AuSbF₆ (Fm3̄m, no. 225), p-type conduction by r²SCAN with spin–orbit coupling (remark: The undoped crystal's own electrons and holes change the coefficient by 10 μV/K or more up to 10²⁰ per cm³ at 600 K and up to 10²⁰ at 900 K, and the second set's often at heavier doping and lower temperature too. Those values, of which some even have their sign reversed, hang on the gap, and on giving electrons and holes the same relaxation time. r2SCAN usually makes a gap too narrow. HSE06 gives these bands a gap of 1.70 eV) -> highest power factor normalised by the relaxation time at 300 K 26 ×10¹⁰ W/(m K² s), highest power factor normalised by the relaxation time at 600 K 28 ×10¹⁰ W/(m K² s), highest power factor normalised by the relaxation time at 900 K 25 ×10¹⁰ W/(m K² s)
Ti₃Sc₄O₁₂ (P1, no. 1), p-type conduction by r²SCAN with spin–orbit coupling -> highest power factor normalised by the relaxation time at 300 K 17 ×10¹⁰ W/(m K² s), highest power factor normalised by the relaxation time at 600 K 20 ×10¹⁰ W/(m K² s), highest power factor normalised by the relaxation time at 900 K 20 ×10¹⁰ W/(m K² s)